At the r2SCAN+U level, orthorhombic Cr2O3 (space group Immm, No. 71) shows a bulk modulus of 190 GPa. When Cr2O3 (eskolaite, corundum type, R-3c) is measured, the bulk modulus is 231 GPa (300 K). According to r2SCAN+rVV10, trigonal SbAsTe2S (space group P3m1, No. 156) has a bulk modulus of 34 GPa. According to DFT-r2SCAN, hexagonal Sr3AuSi5 (space group P-62m, No. 189) has a bulk modulus of 69 GPa. At the r2SCAN+rVV10 level, orthorhombic RbGaSb4 (space group Pnma, No. 62) shows a bulk modulus of 26 GPa. According to r2SCAN+rVV10, orthorhombic InGe2As (space group Pmm2, No. 25) has a bulk modulus of 63 GPa. At the r2SCAN+rVV10 level, monoclinic SrSnS2 (space group Pm, No. 6) shows a bulk modulus of 43 GPa. At the DFT-r2SCAN level, monoclinic ZrTi5C3 (space group C2/m, No. 12) shows a bulk modulus of 185 GPa. According to r2SCAN+rVV10, CsPbSb (space group P3m1) has a bulk modulus of 22 GPa. At the DFT-r2SCAN level, orthorhombic Hf3AlN (space group Cmcm, No. 63) shows a bulk modulus of 163 GPa. In experiments on Hf3AlN (phase not stated), the bulk modulus is 149 GPa (ceramic). At the DFT-r2SCAN level, rhombohedral Ge2AsSe (space group R-3m, No. 166) shows a bulk modulus of 72 GPa. At the DFT-r2SCAN level, monoclinic Rb2BrCl5 (space group P2_1/m, No. 11) shows a bulk modulus of 12 GPa. According to DFT-r2SCAN, W2CuGaAl4 (space group P42/mcm) has a bulk modulus of 170 GPa.